Calculated properties

HSE06 hybrid DFT run on cubic BAs (space group F-43m, #216), W_B defect, relaxed off-site W, interstitial–vacancy-like configuration, defect charge -1 (remark: rough, as its electronic state depends on the k-points; rough, as it relaxed to another structure than r2SCAN's; that move may be an artifact of one k-point) finished: distance r(W–As) to the 7th nearest As (counting atoms neighbouring W or its site before relaxation) = 4.10 angstrom, radial force constant for the 7th shortest W–As contact (counting As atoms neighbouring W or its unrelaxed site) = 0.8 eV/Å²
HSE06 hybrid DFT run on zinc-blende GaAs (space group F-43m), W on Ga's site, charge +1, 2 unpaired electrons finished: shortest W–As distance around W (×4) = 2.46 angstrom, k_stretch(W–As) for the 4 nearest As atoms = 9.9 eV/Å²